Simulation summary

[r2SCAN+rVV10] Tl₄CeY₃Se₈ [#166]: electrons per atom (filled shells, Tl 6s) = 1.9, band centre from the valence band top (filled shells, Tl 6s) = -5.34 eV, electrons per atom (filled shells, Tl 6p) = 0.9, electrons per atom (filled shells, Ce 5d) = 1.8, electrons per atom (filled shells, Ce 4f) = 1.2, band centre from the valence band top (filled shells, Ce 4f) = -0.25 eV
[r²SCAN] Sr₃TcO₆ [#14]: volume = 14.6 Å³/atom